Calculated properties

Q: What does DFT (r2SCAN) give for the barium chromium oxide Ba3CrO5 (I4/mcm, No. 140)?
A: The calculated density is 5.81 g cm⁻³, the decomposition energy ΔE_d (compound minus competing phases) is -9 meV/atom and the cohesive energy E_c is 5.43 eV atom⁻¹.

Q: What does DFT (r2SCAN) give for the manganese nitride Mn4N3 (I4/mmm, No. 139)?
A: The net magnetization is 0.11 Bohr magnetons per atom.

Q: What does DFT (r2SCAN) give for CeTm2Co (Pnma)?
A: The calculated density is 8.98 g cm⁻³, the decomposition energy ΔE_d (compound minus competing phases) is -37 meV/atom and the DOS at the Fermi level is 1.19 per eV per atom.

Q: What does hybrid DFT (HSE06) give for PbCu2O3 (Pmmn)?
A: The calculated band-gap energy is 2.85 eV.

Task: estimate the hybrid DFT (HSE06) result for AgSbS (Pnma, No. 62).
Answer: calculated band-gap energy 0.76 eV

Task: estimate the DFT (r2SCAN) result for La4HfIr3O14 (R-3m).
Answer: volume per atom 13.4 Å³ per atom

Task: estimate the hybrid DFT (HSE06) result for Be2SnGeAs4 (P2221, No. 17).
Answer: calculated band-gap energy 1.22 eV

Task: estimate the DFT (r2SCAN) result for KTi3C2O2 (R-3m, No. 166).
Answer: bulk modulus K 181 GPa